Simulation summary

triclinic Ga2ZnBa8 (P-1), neutral point defect H(i), 33-atom supercell, elemental reference states
functional: r²SCAN
formation enthalpy: -0.8 eV